According to DFT-r2SCAN, Ag5ZnSb (space group P4/mmm) has an electric field gradient V_zz at Zn of -1.30 ×10²¹ V/m², an electric field gradient asymmetry η at the zinc nucleus of 0.00, a size of the Zn NMR quadrupolar coupling C_Q of 3.83 MHz, a highest ν_NQR(Zn) of 1.15 MHz, an electric field gradient V_zz at Sb of 5.14 ×10²¹ V/m² and an electric field gradient asymmetry η at the antimony nucleus of 0.00.

According to r2SCAN+rVV10, orthorhombic rubidium lithium actinium sulfide (RbLiAc2S4) (space group Cmcm) has an electric field gradient V_zz at Rb of 1.35 ×10²¹ V/m², an electric field gradient asymmetry η at the rubidium nucleus of 0.93, a size of the Rb NMR quadrupolar coupling C_Q of 4.37 MHz, a highest ν_NQR(Rb) of 2.48 MHz, an electric field gradient V_zz at Li of -0.041 ×10²¹ V/m² and an electric field gradient asymmetry η at the lithium nucleus of 0.18.

At the DFT-r2SCAN level, trigonal yttrium rhodium phosphide (Y2Rh12P7) (space group P-3) shows an electric field gradient V_zz at Y of -0.25 ×10²¹ V/m² and an electric field gradient asymmetry η at the yttrium nucleus of 0.00.

According to DFT-r2SCAN, monoclinic strontium platinum phosphide (SrPtP2) (space group P2/m) has an electric field gradient V_zz at Sr of 3.22 ×10²¹ V/m², an electric field gradient asymmetry η at the strontium nucleus of 0.17, a size of the Sr NMR quadrupolar coupling C_Q of 23.8 MHz, a highest ν_NQR(Sr) of 3.95 MHz, an electric field gradient V_zz at P of 7.41 ×10²¹ V/m² and an electric field gradient asymmetry η at the phosphorus nucleus of 0.42.